Simulation summary

C38-type manganese aluminum germanide, (100) surface by DFT (r2SCAN) → workfunction 4.6 eV
orthorhombic Al2 Ni1 Sc1 [Cmcm] by DFT (r2SCAN) → average volume per atom 16 A^3/atom
orthorhombic Ag1 Cu2 P1 S4 [Pmn2_1] by hybrid DFT (HSE06) → HSE06 maximum zone-center phonon frequency without the non-analytical term correction 534 cm-1, HSE06 I_IR of the most intense line 510 km/mol per formula unit, summed intensity of all IR-active modes per unit volume with the HSE06 hybrid functional 11.73 km/mol per Å³, HSE06-calculated ratio of the strongest infrared line's strength to the summed strength of all lines 29 %, HSE06 frequency of the most intense IR mode 518 cm-1
Mg2ZrSn [P4/mmm] by DFT (r2SCAN) → redness minus yellowness (a* − b*) -0.6
orthorhombic magnesium orthogermanate [Cmc2_1], gap: HSE06, wavelength: 420, thickness: 500 by r2SCAN with independent particles and HSE06's gap, at 420 nm → refractive index at 420 nm (for photon energies below the direct gap) 1.818, birefringence at 420 nm (if below the direct band gap) 0.023
orthorhombic Cd1 Li2 S4 Sn1 [Pmn2_1] by an optimally tuned hybrid (PBE-based, with a spin-orbit correction) → min. direct gap minus E_g (optimally tuned hybrid DFT) 0.00 eV
ZnAs [Pbca] by DFT (r2SCAN) → average sound velocity v_m 3.01 km/s, fastest elastic wave speed in any crystal direction 4.93 km/s, slowest speed of sound in any crystal direction 2.28 km/s, acoustic impedance Z (polycrystal) 28.1 MRayl, κ_min (Cahill, 300 K) 0.72 W/m·K
rhombohedral Fe7 Mn6 [R-3m], wavelength: 633, thickness: 10 by DFT (r2SCAN) → smallest principal value of ħω_p 0.86 eV, ratio of the second-largest to the largest principal plasma energy 1, reflectance at 633 nm 61 %, −ε_1/ε_2 at 633 nm 0.13, CIE 1976 lightness (L*) 81, colour coordinate a* 1
orthorhombic Ba1 Nd2 Ni1 O5 [Immm] by r2SCAN+U (remark: 4f moments left out) → net spin moment 0.0 μ_B/atom
rhombohedral Cs1 Li6 Nb1 O6 [R-3m] by hybrid DFT (HSE06) → net spin moment 0.0 μ_B/atom
rhombohedral magnesium cyanamide [R-3m] by r2SCAN, from the elastic constants → v_L (polycrystal) 7.74 km/s, v_t (polycrystal) 3.55 km/s, elastic Debye temperature 453 K
monoclinic Mo2 Nb5 Ta5 [C2/m] by DFT (r2SCAN) → density ρ 12.30 g/cm^3, E_hull (compound itself excluded from the hull) 31 meV atom⁻¹, atomization energy per atom 6.98 eV atom⁻¹, D(E_F) 1.12 per eV per atom
orthorhombic Cs2 Te3 [Pnma], (001) surface by DFT (r2SCAN) → surface energy per unit area 0.1 J m-2
monoclinic Cr1 O6 Pb3 [P2_1/m] by r2SCAN+U → modulus of elasticity in shear 16 GPa, tensile modulus 42 GPa
rhombohedral silver nitrate [R3c] by rev-vdW-DF2 → E_f -0.3 eV atom⁻¹ [experimental value: AgNO3 (Pbca): formation enthalpy = -0.25784 eV/atom (298.15 K)]
La2Te [Pnma] by r2SCAN+rVV10 → E_f -1.2 eV atom⁻¹